DFT results

Task: estimate the HSE06-D3(BJ)//r2SCAN+rVV10 result for the reaction Hf(dmae)* + F* + Hdmae(g) → Hf(dmae)2* + HF(g) (dmae = 2-dimethylaminoethoxide) at a top Hf atom (originally bonded to already come out onto the surface, 6.3 Å from its site, and has 6 F) on fluorinated monoclinic HfO2(-111), with 18.3 F per nm² (in a rebuilt form of the surface, 1.31 nm² cell) (remark: not checked against measurements; includes a rearrangement of the surface; the last uptake includes an O atom's return to its site; the surface has many rebuilt forms, and lower ones may exist; the surface is metastable, as it has a lower form).
Answer: ΔE_rxn for the ligand-uptake step -0.95 eV

Task: estimate the ωB97M-V//r2SCAN+rVV10 result for the reaction Zn(CO)* + CO(g) → Zn(CO)2* at a top Zn atom (originally bonded to 4 F and 1 O) on fluorinated hexagonal wurtzite (P6_3mc) ZnO(101̄0) with 11.9 F/nm² (A = 1.34 nm² per surface cell) (remark: not checked against measurements; a state may be metastable; the surface is metastable, as it has a lower form).
Answer: ΔE_rxn for the ligand-uptake step -0.53 eV

Task: estimate the HSE06-D3(BJ)//r2SCAN+rVV10 result for the reaction HfBr3* + F* + SiBr4(g) → HfBr4* + SiFBr3(g) at a top Hf atom (originally bonded to 6 F) on HfF₄ (100) (A = 1.52 nm² per surface cell) (remark: not checked against measurements; a state may be metastable).
Answer: ΔE_rxn for the ligand-uptake step 0.41 eV

Q: What does ωB97M-V//r2SCAN+rVV10 give for the reaction Al(NMe2)2* + F* + Ga(NMe2)3(g) → Al(NMe2)3* + GaF(NMe2)2(g) at a top Al atom (originally bonded to 2 O and 2 F) on a-Al₂O₃ surface, F surface density 7.2 nm⁻² (A = 1.11 nm² per surface cell) (remark: not checked against measurements; a state may be metastable; one patch of a glass that a learned potential made; the surface is metastable, as it has a lower form)?
A: The ΔE_rxn for the ligand-uptake step is 0.20 eV.

Q: What does r2SCAN+rVV10 give for the reaction Hf* + NH3(g) → Hf(NH3)* at a top Hf atom (originally bonded to 6 F) on HfF₄ (100) (A = 1.52 nm² per surface cell) (remark: not checked against measurements)?
A: The ΔE_rxn for the ligand-uptake step is -1.73 eV.

Task: estimate the ωB97M-V//r2SCAN+rVV10 result for the reaction Al(hfac)* + F* + Hhfac(g) → Al(hfac)2* + HF(g) at a top Al atom (originally bonded to 5 F) on amorphous form of AlF₃ (A = 1.39 nm² per surface cell) (remark: not checked against measurements; crowded by its periodic images; one site of one small amorphous model).
Answer: ΔE_rxn for the ligand-uptake step -0.26 eV

Q: What does ωB97M-V//r2SCAN+rVV10 give for the reaction Sn(acac)3* + F* + Hacac(g) → Sn(acac)4* + HF(g) at a top Sn atom (originally bonded to 6 F) on SnF4(001) (1.65 nm² cell) (remark: not checked against measurements; a state is an ion pair, not a neutral adsorbed molecule; a state may be metastable; crowded by its periodic images)?
A: The ΔE_rxn for the ligand-uptake step is 0.14 eV.

Task: estimate the ωB97M-V//r2SCAN+rVV10 result for the reaction Ga* + CH3COOH(g) → Ga(CH3COO)* + H* (on O) at a top Ga atom (originally bonded to 3 O) on clean β-Ga₂O₃(010) surface (A = 1.37 nm² per surface cell) (remark: not checked against measurements; the surface is metastable, as it has a lower form).
Answer: ΔE_rxn for the ligand-uptake step -3.55 eV

Q: What does RPBE//r2SCAN+rVV10 give for the reaction Ni* + Cl* + CH3COOH(g) → Ni(CH3COO)* + HCl(g) at a top Ni atom (originally bonded to 5 Cl) on NiCl2(10-14) (1.44 nm² cell) (remark: not checked against measurements)?
A: The ΔE_rxn for the ligand-uptake step is 0.63 eV.